Simulation summary

## P42/nmc HfO2(100) on F-43m InP(110)
r²SCAN+rVV10 with HSE06 band edges results
valence offset (film less substrate): -2.95 eV
conduction offset (film less substrate): 1.97 eV

## orthorhombic WP2(021) grown on tetragonal MgH2(110)
r²SCAN+rVV10 results
remark: this method failed a lab check: work of separation
work of separation: 0.762 J/m²

## ZrCuGe2 in P4/nmm
r²SCAN results
volume: 16.5 Å³/atom

## body-centered cubic Nb(100) grown on cubic TiC(100)
r²SCAN+rVV10 results
work of separation: 3.43 J/m²
shortest distance across: 2.20 Å
contact potential: -0.981 eV

## orthorhombic MgRu2Si in Cmcm, No. 63
r²SCAN results
bulk modulus: 164 GPa

## monoclinic Sr2YSbO6 in P21/c, No. 14
r²SCAN with HSE06's edges results
Schottky barrier for electrons against Al(001) by r2SCAN with HSE06's edges: 2.22 eV
Schottky barrier for holes against Al(001) by r2SCAN with HSE06's edges: 3.55 eV

## I4/mmm SrO2(001) on I4/mmm Ba2SnO4(001)
r²SCAN+rVV10 with HSE06 band edges results
valence offset (film less substrate): -0.805 eV
conduction offset (film less substrate): -0.522 eV

## BL Mo6AgTe6
r²SCAN+rVV10 results
normal stiffness: 43.5 GPa/nm
shear stiffness: 18.5 GPa/nm
gap between the layers' outermost nuclei: 1.44 Å

## tetragonal Nb5Ge3(101) grown on monoclinic LaNbO4(010)
r²SCAN+rVV10 results
shortest distance across: 2.01 Å
interface dipole: 0.704 eV

## monoclinic YSc3O6 in P21/m, No. 11
r²SCAN results
density: 4.61 g/cm³
energy above competing phases: 42 meV/atom
cohesive energy: 7.15 eV/atom

## tetragonal RbN3(001) grown on cubic Si(100)
r²SCAN+rVV10 results
shortest distance across: 1.76 Å
interface dipole: -0.720 eV

## rhombohedral Zn3Al2Te6 in R3, No. 146
an optimally tuned hybrid (PBE-based, with a spin-orbit correction) results
calculated excess of the least direct gap over the band gap, by the optimally tuned hybrid: 0.00 eV

## P4/mmm BaNb4O6(100) on F-43m ZnS(110)
r²SCAN+rVV10 results
shortest distance across: 2.04 Å
interface dipole: -1.05 eV

## I4/mcm Ba3SiO5(112) on C2221 Y3TaO7(100)
r²SCAN+rVV10 results
work of separation: 1.88 J/m²
shortest distance across: 2.21 Å
interface dipole: -1.90 eV

## Fm-3m Al(100) on P-4m2 InGaAs2(100) [zincblende (110)], fit 3
r²SCAN+rVV10 results
shortest distance across: 2.56 Å
interface dipole: -0.00180 eV

## cubic AgCl(110)/cubic BAs(110) heterojunction
r²SCAN+rVV10 with HSE06 band edges results
valence offset (film less substrate): -1.13 eV
conduction offset (film less substrate): -0.528 eV